Simulation summary

Q: What does PBEsol give for a thin (010)-oriented layer of NiCu$_5$ (thickness ≈ 11 Å, Ag substituted for the outermost Cu)?
A: The average nearest-neighbor distance is 2.519 Å, the z$_{max}$ − z$_{min}$ of the atomic positions is 10.55 Å and the nearest-neighbour separation between a substitutional atom and the host film is 2.572 Å.

Task: estimate the LDA result for ordered Sb$_2$Se$_{1.5}$S$_{1.5}$ (Pmn2$_1$).
Answer: harmonic mean of the directional hole effective masses 1.314 m₀

Task: estimate the PBE result for a (010) slab of Y$_2$Sc$_3$N$_5$ (Immm) (t$_{film}$ = 9.4 Å).
Answer: average nearest-neighbor distance 2.242 Å, height difference between the highest and lowest nuclei in the film 7.186 Å and minimum nearest-neighbour distance 2.171 Å

Task: estimate the PBEsol result for a (001) slab of Ti$_3$CN$_2$ (Immm) (t$_{film}$ = 13.5 Å).
Answer: density of states within about 0.2 eV of the Fermi energy 0.381 states/eV per atom

Task: estimate the r2SCAN+D3(BJ) result for a (11$\bar{2}$0) slab of ordered In$_{0.5}$Ga$_{0.5}$P$_{0.5}$As$_{0.5}$ (R3m) (t$_{film}$ = 6.2 Å).
Answer: ionisation energy 5.33 eV

Q: What does PBEsol give for a (001) slab of rock-salt scandium bismuthide (Fm$\bar{3}$m) (t$_{film}$ = 11.9 Å)?
A: The surface energy σ is 0.57 J/m².

Task: estimate the PBE result for a (11$\bar{2}$0) slab of ordered Sn$_{0.25}$Si$_{0.75}$ (R3m) (H-capped slab of thickness 6.1 Å).
Answer: calculated minimum direct energy gap 1.468 eV

Task: estimate the PBEsol result for a (100) slab of ordered W$_{0.5}$Mo$_{0.5}$Si$_2$ (C2/m) (t$_{film}$ = 7.8 Å).
Answer: average nearest-neighbor distance 2.529 Å, height difference between the highest and lowest nuclei in the film 6.296 Å and minimum nearest-neighbour distance 2.517 Å

Q: What does PBE+D3(BJ) give for In$_3$AlGa$_2$S$_2$Se$_4$ (Cm)?
A: The density ρ is 4.785 g/cc, the average nearest-neighbor distance is 2.497 Å, the lattice constant a is 16.38 Å, the b is 3.831 Å, the unit-cell edge length c is 11.97 Å and the interaxial angle β in the conventional cell is 124.6 deg.

Q: What does PBE give for a neutral lithium monovacancy (site 2 of 4) in ordered Na$_{0.5}$Li$_{0.5}$S (P3m1) (simulation box of 48 atoms) (remark: doubtful: the moment doesn't fit the electron count, so bands are partly filled on this k-mesh)?
A: The calculated largest E$_g$ near the Fermi energy is 0.945 eV and the calculated HOMO-LUMO gap is 0.000 eV.

Q: What does r²SCAN give for a sheet of GeSb2S2Te2 (remark: doubtful)?
A: The electron affinity is 4.77 eV.

Task: estimate the HSE06@PBE result for a (010) slab of gold(III) oxide (Au$_2$O$_3$) (Fdd2) (t$_{film}$ = 9.6 Å) (remark: doubtful: the step to a band edge, which was taken from another method's bands, may not hold here).
Answer: calculated band gap 1.15 eV

Q: What does PBEsol give for a (010) slab of PtPdGeSi (P2$_1$/m) (t$_{film}$ = 7.2 Å)?
A: The average nearest-neighbor distance is 2.406 Å, the height difference between the highest and lowest nuclei in the film is 5.686 Å and the minimum nearest-neighbour distance is 2.362 Å.

Task: estimate the PBEsol result for a (100) slab of PbSn (Pmma) (t$_{film}$ = 11.9 Å).
Answer: workfunction 4.25 eV

Q: What does HSE06@PBE give for a (10$\bar{1}$0) slab of InGa$_2$P$_3$ (P6$_3$mc) (t$_{film}$ = 6.8 Å)?
A: The calculated band gap is 1.98 eV.

Task: estimate the LDA result for nitrogen replacing carbon (site 2 of 2) in Si$_2$CGe (R3m) (on 1 of 8 sublattice sites).
Answer: density of states within about 0.4 eV of the Fermi energy 0.216 states/eV per atom